Simulation summary

C₈H₆CdCl₂N₄ (space group #63) by r2SCAN+rVV10 → crystallographic density Dx 2.26 g/cc
LaSc₂NiIr₂Sn₃ (space group #38) by r2SCAN meta-GGA → ΔEf -0.73 eV/atom